With GW (G0W0 from r2SCAN), we obtain for NbTl3Se4 [I-43m, No. 217] a calculated min. direct gap of 2.91 eV, a QP weight at the VBM of 0.76, a QP renormalization factor Z_CBM of 0.74, a calculated SOC-corrected band gap of 2.59 eV and a calculated lowest direct bandgap including spin-orbit interaction of 2.70 eV.
Calculations on Ag3Zn2F7 [I4/mmm] with HSE06 hybrid DFT yield a calculated min. direct gap of 3.64 eV and a calculated SOC-corrected band gap of 3.15 eV.
Calculations on Ba3Ge2B6O16 [P-1, No. 2] with HSE06 hybrid DFT yield a calculated min. direct gap of 6.41 eV and a calculated SOC-corrected band gap of 6.30 eV.
With r2SCAN meta-GGA, we obtain for Ca3HfSi2O9 [P21/c] a calculated min. direct gap of 5.52 eV and a calculated SOC-corrected band gap of 5.38 eV.